Computed values

formula	symmetry	theory	volume per atom [Å³/atom]
Ba₂SrSb₂	P-3m1	DFT-PBEsol	41
La₂SiBr₂	C2/m	rev-vdW-DF2	33